CF3NH2⋯NH2(SiH3) dimer; B3LYP-D3(BJ); donor X–H bond elongation 1.04 pm
SiH3OH···N≡C(C2H5) complex; B3LYP-D3(BJ); donor X–H bond elongation 0.974 pm